{"compound": "BeZnBr4", "space_group": "I222", "method": "rVV10", "B_0 [GPa]": 13}